Simulation summary

formula, space group, functional, result, measured
ordered CsHg0.5Cd0.5Cl3, #225, "r²SCAN+rVV10, averaged at 300 K", mean hole mass 0.67 mₑ, -
HfNCl, #166, "a calculation of effective masses (r²SCAN on HSE06+D3's structure, without spin-orbit coupling)", mean hole mass 1.06 mₑ; density-of-states mass of the electrons 3.17 mₑ; electron mass in the lightest direction 0.59 mₑ; electrons' distance to the next band at their edge 1.27 eV; density-of-states mass of the holes 1.04 mₑ; hole mass in the lightest direction 0.77 mₑ, -
MoO2Br2, #9, "r²SCAN+rVV10, averaged at 300 K", mean hole mass 1.54 mₑ, -
SnSe, #31, "r²SCAN, averaged at 300 K", mean hole mass 0.64 mₑ, "SnSe (orthorhombic, Pnma): hole mass = 0.15 m_e (density-of-states)"
Mg6SbAsN2, #123, "a calculation of effective masses (r²SCAN on HSE06's structure, without spin-orbit coupling)", mean hole mass 0.31 mₑ; density-of-states mass of the electrons 0.57 mₑ; electron mass in the lightest direction 0.26 mₑ; electron mass in the heaviest direction 0.27 mₑ; electrons' distance to the next band at their edge 0.00 eV; density-of-states mass of the holes 0.47 mₑ, -
Mg2SnCN4, #119, "a calculation of effective masses (r²SCAN on HSE06's structure, without spin-orbit coupling)", mean hole mass 1.82 mₑ; density-of-states mass of the electrons 0.51 mₑ; electron mass in the lightest direction 0.36 mₑ; electron mass in the heaviest direction 1.14 mₑ; electrons' distance to the next band at their edge 1.31 eV; density-of-states mass of the holes 6.15 mₑ, -
In2SrP2, #194, "r²SCAN, averaged at 300 K", mean hole mass 0.19 mₑ, -
GaSeBr, #62, "r²SCAN+rVV10, averaged at 300 K", mean hole mass 1.36 mₑ, -
SnKSb, #186, "r²SCAN+rVV10, averaged at 300 K", mean hole mass 0.34 mₑ, -
InSeBr, #160, "r²SCAN+rVV10, averaged at 300 K", mean hole mass 1.24 mₑ, -
ordered LiMg0.5Cd0.5Sb, #122, "r²SCAN, averaged at 300 K", mean hole mass 0.40 mₑ, -
GaCr2Y, #225, "r²SCAN+rVV10, averaged at 300 K", mean hole mass 0.78 mₑ, -
TlBa2VO6, Fm-3m, "r²SCAN, averaged at 300 K", mean hole mass 1.15 mₑ, -
Sr3GeS4, Cm, "r²SCAN+rVV10, averaged at 300 K", mean hole mass 0.66 mₑ, -
ordered Cd0.5Zn0.5GeO3, #146, "a calculation of effective masses (r²SCAN on HSE06's structure, without spin-orbit coupling)", mean hole mass 4.12 mₑ; density-of-states mass of the electrons 0.24 mₑ; electron mass in the lightest direction 0.24 mₑ; electron mass in the heaviest direction 0.25 mₑ; electrons' distance to the next band at their edge 3.94 eV; density-of-states mass of the holes 15.63 mₑ, -
Si3P2, #11, "r²SCAN, averaged at 300 K", mean hole mass 0.67 mₑ, -
CuGaO2, Pna21, "r²SCAN, averaged at 300 K", mean hole mass 15.23 mₑ, -
thenardite-type Cd2SiO4, -, "a calculation of effective masses (r²SCAN on HSE06's structure, without spin-orbit coupling)", mean hole mass 3.80 mₑ; density-of-states mass of the electrons 0.32 mₑ; electron mass in the lightest direction 0.29 mₑ; electron mass in the heaviest direction 0.35 mₑ; electrons' distance to the next band at their edge 3.74 eV; density-of-states mass of the holes 5.45 mₑ, -
MnThSe3, Cmcm, "r²SCAN, averaged at 300 K", mean hole mass 0.50 mₑ, -
TlBiMo2O8, Pccm, "r²SCAN, averaged at 300 K", mean hole mass 0.84 mₑ, -
In2ZnSe4, #38, "r²SCAN, averaged at 300 K", mean hole mass 0.67 mₑ, -
ReSeS, #216, "r²SCAN+rVV10, averaged at 300 K", mean hole mass 0.61 mₑ, -
Cr2NiS4, #12, "r²SCAN, averaged at 300 K", mean hole mass 1.30 mₑ, -
BiF3, #225, "r²SCAN, averaged at 300 K", mean hole mass 2.07 mₑ, -
Na2GeTeO6, #146, "a calculation of effective masses (r²SCAN on HSE06's structure, without spin-orbit coupling)", mean hole mass 17.09 mₑ; density-of-states mass of the electrons 0.46 mₑ; electron mass in the lightest direction 0.40 mₑ; electron mass in the heaviest direction 0.66 mₑ; electrons' distance to the next band at their edge 3.32 eV; density-of-states mass of the holes 28.28 mₑ, -
ScSI, Pmmn, "r²SCAN, averaged at 300 K", mean hole mass 0.47 mₑ, -
wurtzite-derived Mg2SbN3, Cmc21, "a calculation of effective masses (r²SCAN on HSE06's structure, without spin-orbit coupling)", mean hole mass 1.08 mₑ; density-of-states mass of the electrons 0.24 mₑ; electron mass in the lightest direction 0.21 mₑ; electron mass in the heaviest direction 0.28 mₑ; electrons' distance to the next band at their edge 2.49 eV; density-of-states mass of the holes 2.12 mₑ, -
TlK3F4, #42, "r²SCAN, averaged at 300 K", mean hole mass 0.85 mₑ, -
SnInSbO6, #149, "a calculation of effective masses (r²SCAN on HSE06's structure, without spin-orbit coupling)", mean hole mass 4.11 mₑ; density-of-states mass of the electrons 0.20 mₑ; electron mass in the lightest direction 0.20 mₑ; electron mass in the heaviest direction 0.20 mₑ; electrons' distance to the next band at their edge 5.00 eV; density-of-states mass of the holes 22.40 mₑ, -
coesite (SiO2), #15, "r²SCAN, averaged at 300 K", mean hole mass 3.61 mₑ, -
ZnGa2Se4, C2/m, "a calculation of effective masses (r²SCAN on HSE06+D3's structure, without spin-orbit coupling)", mean hole mass 0.64 mₑ; density-of-states mass of the electrons 1.92 mₑ; electron mass in the lightest direction 0.41 mₑ; electron mass in the heaviest direction 1.64 mₑ; electrons' distance to the next band at their edge 0.08 eV; density-of-states mass of the holes 1.78 mₑ, -
Mn3GeS4, #139, "r²SCAN+rVV10, averaged at 300 K", mean hole mass 0.17 mₑ, -